First-principles data

crystal & symmetry & system & method & E_vac − EF [eV] \\
\hline
FeBe5 & F-43m & (110) surface, ending in FeBe3 over 2 Be & r2SCAN & 4.4 \\
(110) Ti8C4O3 surface & C2/m & half a plane of Ti termination above C2O, 4 Ti and C2O2 & r2SCAN & 3.3 \\
YMgIn intermetallic & P-62m & (11-21) face, MgIn termination above Y & r2SCAN & 3.8 \\
Mn5Sn7 & I4mm & (101) surface, ending in 2 Sn over Sn & r2SCAN & 4.4 \\
Y3PtAl3Ge2 & P-62m & (11-20) surface, ending in 2 Al over PtGe2 & r2SCAN & 4.0 \\
scandium iron rhodium boride Sc2FeRh5B2 & P4/mbm & (100) face, Sc termination above Rh & r2SCAN & 4.2 \\
magnesium iridium gallium boride Mg2Ir5GaB2 & P4/mbm & (210) face, Ir2B2 termination above Ir & r2SCAN & 5.2 \\
(100) eta-W6Fe6C surface & - & 2 Fe termination above W & r2SCAN & 4.4 \\
niobium ruthenium germanide Nb2Ru3Ge2 & R3m & (10-11) face, Ge termination above Ru, Nb, Ru, Ge and Ru & r2SCAN & 4.3 \\
(101) ErB2C2 surface & P4/mbm & Er termination above BC & r2SCAN & 2.7 \\
LaAlGe & I41md & (101) surface, ending in La over Ge & r2SCAN & 2.4 \\
Sc2GaGe & Amm2 & (111) surface, ending in Ga over Sc & r2SCAN & 4.0 \\
(110) L12 FeNi3 surface & - & half a plane of Ni termination above FeNi & r2SCAN & 4.3 \\
ZrNbO4 & C2/m & (001) surface, ending in O over NbO2 & r2SCAN & 2.4 \\
PdSn3 intermetallic & Cmce & (001) face, 2 Sn (out of 3 Sn) termination above 3 Sn, 2 Pd, 3 Sn, 3 Sn and 2 Pd & r2SCAN & 4.2 \\
CaPd2Al3 & P6/mmm & (10-10) surface, ending in Pd over Ca & r2SCAN & 3.4 \\